Calculated properties

At the HSE06 level, Ag2(AsF6)F in #227 shows a calculated direct band gap of 3.00 eV. At the HSE06 level, Ba2SrB3O3N3 in Cc shows a calculated direct band gap of 4.05 eV, a calculated electronic band gap E_g with SOC included of 4.05 eV, a crystallographic density D_x of 4.57 g/cm³ and a formation energy ΔE_cp relative to the most competing phases of 42 meV/atom. According to HSE06, MgNi2O4 in #141 has a calculated direct band gap of 2.36 eV, a crystallographic density D_x of 4.95 g/cm³ and a formation energy ΔE_cp relative to the most competing phases of 69 meV/atom. According to B3LYP, ZnBeGe2N4 in #82 has a calculated direct band gap of 4.07 eV, a calculated electronic band gap E_g with SOC included of 4.06 eV, a crystallographic density D_x of 5.46 g/cm³ and a formation energy ΔE_cp relative to the most competing phases of 45 meV/atom. According to HSE06, Li3GdN2 in #206 has a calculated direct band gap of 3.28 eV and a calculated electronic band gap E_g with SOC included of 3.02 eV. According to HSE06, ordered Sb2Te0.5Se2.5 in #8 has a calculated direct band gap of 0.90 eV. At the HSE06 level, CaTa2O6 (calcium metatantalate) in #136 shows a calculated direct band gap of 4.16 eV. According to r²SCAN, Sr2Si3O8 in #14 has a calculated direct band gap of 5.12 eV.